formula  symmetry  case  functional  electron affinity [eV]
(010)-oriented orthorhombic Ga3NPAs surface  No. 44  5.5 Å film  AM05  4.58
Na2CdSiSe4  I-4  (100) surface, 6.7 Å film  HSEsol  3.27